Calculated properties

monoclinic hafnium oxide [#14], nitrogen–nitrogen complex (N_O–N_O), on the O site with 4 Hf neighbours at a mean 2.20 Å and the O site with 4 Hf neighbours at a mean 2.20 Å, net spin 0 μB at charge 0 and 1 μB at charge -1, in a metastable form at charge 0 / DD-r2SCAN + one-dimensional multiphonon theory with HSE06 coupling (remark: one charge is never the lowest (negative U); a lower electronic state was found; the carrier changes its orbital on the way; from an extrapolated curve; other routes probably dominate; such values missed their lab check badly, and real capture can be far faster) / direct multiphonon capture cross-section at 300 K (electron capture at charge 0) 5.9e-19 cm²